MPB, on r2SCAN with the gap of HSE06 run on magnesium acetylide (P42/mnm) finished: least pitch of two waveguides at 450 nm = 698 nm
MPB, on r2SCAN with the gap of HSE06 run on bismuth magnesium titanate (R3) finished: least pitch of two waveguides at 450 nm = 535 nm